First-principles data

1. CuAsO4 (I41md), (110) surface, 9.0 Å film: MACE-MPA-0+D3(BJ) (machine-learned potential) surface energy γ 0.6 J/m2